Computed values

According to optB86b-vdW, a neutral Li interstitial in YScN2 in P3m1 (36-atom cell, from the pure elements) (remark: doubtful: it includes the strain energy of another functional's geometry) has an energy of formation of 1.7 eV. According to PBEsol, a neutral Al interstitial in Ga5AlN4As2 in P3m1 (36-atom cell, from the pure elements) has an energy of formation of 0.3 eV. At the PBEsol level, a neutral H interstitial in alpha-Zn3P2 in P42/nmc (40-atom cell, P-rich) (remark: doubtful: it includes the strain energy of another functional's geometry) shows an energy of formation of 1.0 eV. According to MS2, neutral Cr on the La site (Cr_La) in Cr2LaBO6 in R32 (40-atom host supercell, chemical potentials taken from the elemental phases) (remark: doubtful: it includes the strain energy of another functional's geometry) has an energy of formation of 3.0 eV. At the PBEsol level, neutral Mo on the Al site (Mo_Al) in ordered Mo3Ga0.5Al0.5 in Pm-3 (32-atom host supercell, chemical potentials taken from the elemental phases) shows an energy of formation of 1.9 eV. At the MACE-MPA-0 (machine-learned potential) level, a neutral missing Cu atom (v_Cu) in infinite-layer CuCaO2 (32-atom host supercell, chemical potentials taken from the elemental phases) shows an energy of formation of 1.0 eV. According to PBE, a neutral Hf vacancy in monoclinic HfO2 in P21/c (24-atom cell, Hf-rich) has an energy of formation of 16.3 eV. According to SCAN, a neutral Mg self-interstitial (Mg_i) in antifluorite dimagnesium stannide (supercell size: 24 atoms, chemical potential limit: Sn-rich) (remark: doubtful) has an energy of formation of 1.1 eV.